Q: What does LAK on r2SCAN geometries give for an In atom (bonded to 5 O; to 6 O without the defect; 3.82 Å from the defect) at an O vacancy (charge +2; the missing O was bonded to 2 In and 1 Ga; nearest metals Ga at 2.1 Å, In at 2.4 Å, In at 2.8 Å, Ga at 3.5 Å and In at 3.8 Å) in a-InGaZnO4 (cooling rate 270 K/ps) (remark: such values missed their lab check, which had only other elements; a learned potential made the glass; includes a lasting rearrangement of the glass)?
A: The nuclear quadrupole interaction constant C_Q(¹¹⁵In) is 289 MHz.